Calculated properties

- Y2IrNi (010) (Amm2), film thickness 11.6 Å: HSE12 density of states within about 0.2 eV of the Fermi energy 0.437 states/eV per atom
- Co2Sn3 (0001) (P6_3/mmc), film thickness 6.3 Å: optB88-vdW (remark: doubtful) density of states within about 0.2 eV of the Fermi energy 0.633 states/eV per atom
- YPtZnAl2 (100) (I4mm), film thickness 12.2 Å: r²SCAN density of states within about 0.2 eV of the Fermi energy 0.629 states/eV per atom
- Pt2Sn3 (11-20) (R-3c), film thickness 10.2 Å: HISS density of states within about 0.2 eV of the Fermi energy 0.361 states/eV per atom